Q: What does optB88-vdW give for an atomically thin sheet of monoclinic Hf2S3Se in Pm, #6 (thickness 1 layer)?
A: The direction-averaged hole mass mh (harmonic mean) is 0.238 m₀.

Q: What does PBEsol give for a (110) slab of tetragonal ZnSnBi2 in I-42d, #122 (d_slab = 6.9 Å)?
A: The workfunction is 4.36 eV.

Q: What does HSE06 give for a Ti-for-In substitution (TiIn) in orthorhombic In2Ga2P3As in Amm2, #38 (sublattice concentration 1/8) (remark: doubtful: it includes the strain energy of another functional's geometry)?
A: The substitution energy E_sub is -0.38 eV.

Q: What does r²SCAN give for a neutral missing O atom (VO) (next to 3 Mn and 1 Ni) in inverse spinel NiMn2O4 in Imma, #74 (28-atom host supercell, chemical potentials taken from the elemental phases)?
A: The defect formation enthalpy ΔHf is 3.95 eV.